DFT results

Ga2Se3 (gallium sesquiselenide) in Cmc2_1 by MACE-MPA-0+D3(BJ) (machine-learned potential) => frequency of the highest optical mode at Γ in the computed cell 260.3 cm⁻¹
InGa5Bi6 in P3m1, at 2 GPa by r2SCAN => ΔV/V_0 -4.273 %